rhombohedral Na₂TbInCl₆ (R3, #146) / r2SCAN+rVV10 / V/N 28 Å³ per atom
hexagonal Pb₅(PO₄)₃Br (P6₃/m, #176) / r²SCAN / dE_g/dP -33.4 meV/GPa / theoretical band-gap deformation potential dE_g/d ln V 1.89 eV / theoretical logarithmic volume derivative of the minimum direct bandgap 1.17 eV / bulk modulus −V(∂P/∂V) 56.7 GPa
tetragonal Hf₂Ni₂Bi (P4/mbm, #127) / r²SCAN / worst-axis resistivity scaling figure of merit ρ0 × λ 34.2 ×10⁻¹⁶ Ω m²
rhombohedral CsAuCl₂ (R3̄m, #166) / r2SCAN+rVV10 / average QTAIM atomic volume of Cs 38.8 Å^3 / average QTAIM atomic volume of Au 36.5 Å^3 / average QTAIM atomic volume of Cl 33.6 Å^3